DFT results

In-Ga-O in the amorphous phase (In:Ga at. ratio 1:5), O atom (neighbours Ga at 1.85 Å (which has 4 O), Ga at 1.96 Å (4 O), Ga at 1.97 Å (4 O); 1.74 Å from the defect) at an O vacancy with one H 3.0 Å away (charge 0; as H on metal; the missing O was bonded to 3 Ga; the metals nearest to the vacant site are Ga at 1.6 Å, Ga at 1.8 Å, Ga at 2.2 Å, Ga at 3.5 Å and Ga at 3.5 Å) / LAK on r2SCAN geometries (remark: not checked against measurements; a learned potential made the glass; this form is never the stable one in HSE06) / ¹⁷O Fermi contact term: -106 MHz / smallest-magnitude principal value of the ¹⁷O hyperfine tensor: -95.0 MHz / principal ¹⁷O HFCC (middle in magnitude): -95.0 MHz / principal value of A(¹⁷O) with the largest magnitude: -128 MHz
reaction AlH3(N(CH3)3)* → AlH3* + N(CH3)3* on Al-terminated γ-TiAl(110) precovered with 8.8 CH3 per nm², supercell area of 1.37 nm² / optB88-vdW//rev-vdW-DF2 (remark: the same calculation in rev-vdW-DF2 missed its lab check on clean surfaces' barriers; the surface itself rearranges; the layer rearranges into a lower form than its reference; it may split as it lands; counts from the reactant's rearranged layer; the search may have missed a lower arrangement of the layer; may include a further rebuilding of the surface; the layer is metastable; only an estimate, as no saddle converged) / forward barrier E_a,fwd, referenced to the adsorbed reactant: 0.65 eV
ferroelectric orthorhombic hafnium dioxide, (O(i)–Si(Hf)) defect complex, q = -1, S = 1/2, approximately C1 symmetry / PBEsol on HSE06 geometries (remark: this charge is never the stable one; the electron may be partly the host's own) / total net spin on hafnium atoms: -0.01 electrons / total net spin on oxygen atoms: 1.01 electrons / total net spin on silicon atoms: 0.00 electrons
AlN(0001) surface with three F atoms per four surface Al atoms, C atom (bonded to 3 H and In; C-In 2.14 Å) of intact adsorbed InMe3, coverage 1.00 × 10¹⁴ cm⁻² / PBEsol ΔSCF on r2SCAN+rVV10 geometries (remark: not checked against measurements; the slab has an unscreened polarization field; partly dissociated, with a bond stretched by over 18%; at best metastable, as a reacted form is lower; a bond of the surface opens) / ΔE_B(C 1s) relative to gas-phase TMIn (C bound to 3 H and In): 1.37 eV
cation-codoped polar orthorhombic ZrO2 containing Sc (12.5% of cation sites) and W (6.25% of cation sites), zero external stress, single Zr26Sc4W2O64 SQS cell, concerted ferroelectric switching via tetragonal geometry / r2SCAN+rVV10 / anion switching displacement relative to the cations (mean): 0.545 Å / anion effective charge Z_eff averaged over its displacement: -1.95 e
Ga-Zn-O in the amorphous phase (Ga:Zn at. ratio 2:1), H atom (neighbours Ga at 1.66 Å (which has 3 O), Ga at 1.79 Å (3 O); nearest O at 2.52 and 2.67 Å) at an O vacancy holding one H (charge 0; as H on metal; the missing O was bonded to 3 Ga; nearest metals Ga at 1.7 Å, Ga at 2.0 Å, Ga at 2.0 Å, Zn at 3.5 Å and Ga at 3.5 Å) / LAK on r2SCAN geometries (remark: a learned potential made the glass; this form is never the stable one in HSE06) / local s spin magnetization inside the PAW sphere: 0.031 electrons
adsorbate-free Rh(111), Cl atom (bonded to 3 Rh of the surface) of the adsorbed product of the step WCl5 → WCl4* + Cl*, coverage 1.01 × 10¹⁴ cm⁻² / PBEsol ΔSCF on r2SCAN+rVV10 geometries (remark: its lab check passed, but had no case like this; the product may have lower forms) / Cl 2p3/2 BE (vs. E_F, one-point calibration to experiment): 198.68 eV
OH-terminated amorphous InGaZnO4 (6.9 OH nm⁻²), band of the bend of OH bonded to Ga and In (mixed with the W-F stretch of F bonded to W; the 4th highest in wavenumber of 4 such; one mode per cell) at the reacting site after the step O-H* + O-WF5* → (O)2WF4* + HF (earlier: WF6 binds at O-H and loses F as HF), 1.2 nm² surface cell / DFT-PBEsol (remark: such values missed their lab check in r2SCAN+rVV10; one small patch, and a learned potential made the glass; the product may have lower forms) / harmonic vibrational frequency: 594 1/cm
In-Zn-O in the amorphous phase (In:Zn at. ratio 1:1), In atom (bonded to 5 O; 3.71 Å from the defect) at an O vacancy (charge +2; the missing O was bonded to 1 In and 3 Zn; nearest metals In at 1.9 Å, Zn at 2.2 Å, Zn at 2.6 Å, Zn at 3.0 Å and Zn at 3.3 Å) / HSE06 on r2SCAN geometries (remark: such values missed their lab check, which had only other elements; a learned potential made the glass; includes a lasting rearrangement of the glass) / ¹¹⁵In NQCC (C_Q): 149 MHz
surface obtained by adding 10.7 Br atoms per nm² to bare Mo(110), recoil ejection of Br from the surface, outermost Br atom with 1 Br-Mo bond to the surface, 2.502 eV recoil along the outward surface normal, 0.84 nm² cell, 0 K, single trajectory / r2SCAN molecular dynamics (remark: the fragment may still share charge with the slab where its flight was stopped) / instantaneous E_k of Br in the surface-normal direction at 23.08 fs: 2.22 eV / instantaneous E_k of Br in the surface-normal direction at 43.15 fs: 1.88 eV / instantaneous E_k of Br in the surface-normal direction at 69.83 fs: 1.47 eV / instantaneous E_k of Br in the surface-normal direction at 100.22 fs: 1.12 eV / instantaneous E_k of Br in the surface-normal direction at 128.87 fs: 0.89 eV / instantaneous E_k of Br in the surface-normal direction at 164.87 fs: 0.73 eV
In-Zn-O in the amorphous phase (In:Zn at. ratio 2:1), O atom (of those within 4 Å) whose 1s level changes most at an O vacancy (charge +2) / r2SCAN with a full core hole (remark: such values missed their lab check; a learned potential made the glass; some sites aren't minima in HSE06; some sites include a lasting rearrangement of the glass) / mean O K-edge threshold shift with respect to the defect-free structure at the same site, 4 sites bonded to 3 In: -0.30 eV / O K-edge onset shift relative to the same atom without the defect, averaged over the 9 sites bonded to 3 In and 1 Zn: -0.14 eV / mean O K-edge threshold shift with respect to the defect-free structure at the same site, 12 sites bonded to 4 In: -0.31 eV / first-moment (centroid) shift ΔE of the O K-edge absorption versus the same atom in the defect-free host, mean for 35 sites: -0.13 eV / shift in the center of gravity of the O K-edge absorption spectrum relative to the same atom in the defect-free structure, lowest value among 35 sites: -0.75 eV / change in centroid energy of an atom's O K-edge absorption on introducing the defect, highest of 35 sites: 0.42 eV
amorphous In-Ga-Zn-O (In:Ga:Zn = 2:3:1), Ga atom (bonded to 5 O; 3.54 Å from the defect) at interstitial H (charge +1; as a hydroxyl; nearest metals Ga at 2.4 Å, Ga at 2.5 Å, Ga at 2.6 Å, In at 2.8 Å and Zn at 2.8 Å) / LAK on r2SCAN geometries (remark: such values missed their lab check; a learned potential made the glass; the sign means little, as η is near 1) / ⁷¹Ga C_Q: 16.6 MHz
hafnium zirconate (HfZrO4) (space group Pc, no. 7), (Sc(Hf)–Al(Hf)) defect complex, polar orthorhombic phase, Hf and Zr in alternate (001) planes, charge -1, spin 1/2, about C1 symmetry, nucleus: Hf with 7 O at 2.05 to 2.25 Å, 3.65 Å from the atom with the most spin / r2SCAN on HSE06 geometries (remark: this charge is never the stable one) / site spin magnetisation (Voronoi-cell integration): -0.001 electrons
Mo2C (space group Pbcn), Bi on C's site / DFT-r2SCAN (remark: not checked against measurements) / dissolution energy of Bi with bulk Bi and diamond as reference states: 8.93 eV
the reaction Si2Cl6* → 2 SiCl3* on Ni-terminated δ-Ni2Si(100) (axes b < a < c) precovered with 3.8 CO per nm², 1.05 nm² cell / optB88-vdW//rev-vdW-DF2 (remark: the same calculation in rev-vdW-DF2 missed its lab check on clean surfaces' barriers; the layer rearranges into a higher form than its reference, and a lower one may exist; DFT didn't follow the whole path) / forward barrier E_a,fwd, referenced to the adsorbed reactant: 1.25 eV / transition-state energy referenced to the vapor-phase reactant: 0.35 eV
(V_O + 2H) defect near the interface of HfO2 with the Ge(001) substrate, depth 0.4 Å into a-HfO2 above interface 1, the upper Ge(001) face / DFT-HSE06 (remark: one site in one model; its rebonding leaves an atom further out short of a bond; this method missed its lab check) / isotropic HFCC (73Ge) of the atom with the largest spin population, charge state -1: -378.7 MHz
trimolybdenum silicide (Mo3Si) (space group Pm-3n, no. 223), Cr solute, chemical-potential range limited by precipitation of the pure elements or by vacancies forming spontaneously, without other compounds as competing phases / RPBE on r2SCAN geometries (remark: not checked against measurements) / activation energy for interstitial diffusion at equilibrium under Mo-rich conditions, referenced to the most stable site: 6.13 eV / activation energy for interstitial diffusion at equilibrium under Si-rich conditions, referenced to the most stable site: 6.54 eV
solid Fe(C7H7O)2 (C7H7O has SMILES CC([O-])=C1C=CC=C1), molecular solid, space group: P21/c, formula units per primitive cell: 4 / rev-vdW-DF2 (remark: this method missed its lab check on differences between like compounds; melting and decomposition are ignored; this method overstates metal-organics' vapor pressures, on average over tenfold; this functional's sublimation energies depend on the pseudopotentials) / decimal logarithm of the saturated vapour pressure in Pa at 125 °C: 0.5
gas-phase reaction MoCl2F2 + HF → MoClF3 + HCl / PBE0-D3(BJ)//ωB97X-D3(BJ) (remark: the same calculation in ωB97M-V missed its lab check on activation energies) / enthalpic barrier at 298 K from infinitely separated reactants along the triplet reaction path: 41.4 kJ/mol
nitrogen dangling bond (two silicon neighbors) with added fluorine close to the interface between Si2N2O and (001) silicon, depth in a-Si2N2O = 3.2 Å, relative to interface 2 / DFT-HSE06 (remark: one site in one model; shallow levels aren't counted; a lower structure may be missing) / stable charge state throughout the Si band gap: 0.00 e
α-cristobalite SiO2(101) with 4.9 single silanols per nm², reaction O-InEt2* + O3 → O-InEt(OOOEt)* (oxidant's insertion; following O-H* + InEt3 → O-InEt2* + C2H6; the grafted In is bonded to one O and one OH of the surface), 1.63 nm² cell / r2SCAN+rVV10 (remark: not checked against measurements; its electronic state is in doubt; one determinant describes ozone poorly) / ΔE‡ measured from the infinitely separated reactants: -1.10 eV / reverse activation energy: 2.12 eV
amorphous In-Ga-Zn-O (In:Ga:Zn = 3:2:1), Ga atom (with a share of the trapped electrons; neighbours O at 1.89, 1.90 and 1.93 Å; nearest metal Zn at 2.53 Å; 1.65 Å from the defect) at an O vacancy (charge 0; the missing O was bonded to 1 In, 1 Ga and 1 Zn; nearest metals Zn at 1.5 Å, Ga at 1.7 Å, In at 2.5 Å, In at 3.1 Å and Ga at 3.4 Å) / DFT-r2SCAN (remark: a learned potential made the glass) / change in s-orbital occupation in the atomic sphere relative to the same atom in the defect-free structure: 0.10
gas-phase protolysis Rh(hfac)(CO)2 + HN(CH3)2 → Rh(N(CH3)2)(CO)2 + Hhfac, Hhfac: hexafluoroacetylacetone (enol), hfac: hexafluoroacetylacetonate / PW6B95-D3(BJ)//ωB97X-D3(BJ) (remark: the same calculation in ωB97M-V missed its lab check on transition metals' reaction enthalpies) / enthalpy change of the reaction at 298 K: 149.3 kJ/mol
In-Zn-O in the amorphous phase (In:Zn at. ratio 1:3), Zn atom (bonded to 4 O at 1.89 to 2.09 Å), defect-free, melt-quenched sample 7 / r2SCAN with semicore states (remark: such values missed their lab check; a learned potential made the glass) / ⁶⁷Zn NQCC (C_Q): 25.4 MHz